DFT results

Q: What does r2SCAN give for a fluorine–vacancy defect pair (F_N–v_Ga) in alpha-GaN (total spin moment of 1 μB in the 0 charge state and 0 μB in the -1 charge state)?
A: The mass-weighted lattice relaxation ΔQ between the 0 and -1 charge states is 1.43 amu^½ Å and the peak atomic displacement for the 0/-1 charge-state pair is 0.09 Å.

Q: What does r2SCAN give for niobium replacing silicon (Nb_Si) in 4H-SiC (P6_3mc, no. 186) (k configuration on the Si sublattice, M(q = +1) = 0 μ_B, M(q = 0) = 1 μ_B)?
A: The mass-weighted lattice relaxation ΔQ between the +1 and 0 charge states is 1.09 amu^½ Å and the peak atomic displacement for the +1/0 charge-state pair is 0.09 Å.

Q: What does DD-r²SCAN give for a titanium interstitial (Ti_i) in m-HfO2 (total spin moment of 1 μB in the +3 charge state and 0 μB in the +2 charge state) (remark: the spin is unsure; a lower electronic state was found)?
A: The mass-weighted lattice relaxation ΔQ between the +3 and +2 charge states is 2.93 amu^½ Å and the peak atomic displacement for the +3/+2 charge-state pair is 0.18 Å.

Q: What does HSE06 give for zinc replacing silicon (Zn_Si) in β-Si3N4 (total spin moment of 2 μB in the 0 charge state and 1 μB in the -1 charge state)?
A: The mass-weighted lattice relaxation ΔQ between the 0 and -1 charge states is 1.08 amu^½ Å and the peak atomic displacement for the 0/-1 charge-state pair is 0.08 Å.

Task: estimate the r2SCAN result for phosphorus replacing oxygen (P_O) in ZnGaInO4 (P2/m, no. 10) (cation-ordered structure, O site coordinated by 3 In + 1 Zn, average distance 2.12 Å, total magnetic moment 0 μB for q = +7 and 1 μB for q = +6, metastable configuration for q = +6) (remark: it has rearranged away from the named sites; one charge is never the lowest (negative U); an unsure charge correction).
Answer: mass-weighted lattice relaxation ΔQ between the +7 and +6 charge states 4.80 amu^½ Å and peak atomic displacement for the +7/+6 charge-state pair 0.33 Å

Task: estimate the r2SCAN result for Mg on Si's site in diamond cubic Si (Fd-3m) (net spin 1 μB at charge -1 and 0 μB at charge -2).
Answer: mass-weighted lattice relaxation ΔQ between the -1 and -2 charge states 1.19 amu^½ Å and peak atomic displacement for the -1/-2 charge-state pair 0.12 Å

Task: estimate the r2SCAN result for a silicon self-interstitial (Si_i) in α-quartz SiO2 (P3_221, no. 154) (overall spin moment 0 μB when the defect charge is +4, 1 μB when it is +3, metastable arrangement when it is +4) (remark: one charge is never the lowest (negative U); an unsure charge correction).
Answer: mass-weighted lattice relaxation ΔQ between the +4 and +3 charge states 8.39 amu^½ Å and peak atomic displacement for the +4/+3 charge-state pair 0.69 Å

Task: estimate the HSE06 result for gallium replacing aluminum (Ga_Al) in α-Al2O3 (total spin moment of 1 μB in the -1 charge state and 0 μB in the -2 charge state) (remark: one charge is never the lowest (negative U)).
Answer: mass-weighted lattice relaxation ΔQ between the -1 and -2 charge states 2.77 amu^½ Å and peak atomic displacement for the -1/-2 charge-state pair 0.26 Å